When the (100) surface of K2NaSbO4 in I-4 (15.3 Å film) is calculated with hybrid DFT (HSE06), the calculated band gap is 4.2 eV.